First-principles data

compound & space group & case & theory & result \\
\hline
Cu7PtAu intermetallic & Imm2, no. 44 & (100) biaxial strain, ε = +2.4% & r²SCAN & longest Au bond length in the first coordination shell 2.736 Å; out-of-plane strain normal to (100) -2.229 % \\
AuCu5 intermetallic & Pmmn, no. 59 & +0.75% uniaxial strain parallel to [001] & r²SCAN & longest Au bond length in the first coordination shell 2.667 Å; mean strain normal to the load axis -0.266 % \\
Ni4AuIn & C2/m & at 2.5 GPa & r²SCAN & longest Au bond length in the first coordination shell 2.731 Å; dilatation ΔV/V -1.346 % \\
HfTiAu8Zn6 intermetallic & Cmmm, no. 65 & -1.2% uniaxial strain parallel to [100] & r²SCAN & longest Au bond length in the first coordination shell 3.432 Å; mean strain normal to the load axis 0.604 % \\
BaSrAu3 intermetallic & Amm2, no. 38 & at a pressure of 2 GPa & r²SCAN & longest Au bond length in the first coordination shell 3.420 Å; dilatation ΔV/V -4.131 % \\
gold indium antimonide (Au2In3Sb2) & Fmm2, no. 42 & at a pressure of 2 GPa & GGA-PBEsol & longest Au bond length in the first coordination shell 3.296 Å; dilatation ΔV/V -2.848 % \\
gold silicide (AuSi2) & Pbca, no. 61 & - & r²SCAN & longest Au bond length in the first coordination shell 2.558 Å \\
Sr4AuZn3 intermetallic & Pmm2, no. 25 & (001) biaxial strain, ε = -2% & r²SCAN & longest Au bond length in the first coordination shell 2.683 Å; out-of-plane strain normal to (001) 2.738 % \\
Na2AuCoO4 & Pm & at 8 GPa & GGA-PBEsol & longest Au bond length in the first coordination shell 1.972 Å; dilatation ΔV/V -15.10 % \\
silver gold antimonide (Ag2AuSb4) & C2/m, no. 12 & (001) biaxial strain, ε = +1% & r²SCAN & longest Au bond length in the first coordination shell 2.928 Å; out-of-plane strain normal to (001) -1.928 % \\
gold(III) chloride & P2_1/c, no. 14 & (001) biaxial strain, ε = +0.5% & HSE06+D3 & longest Au bond length in the first coordination shell 2.346 Å \\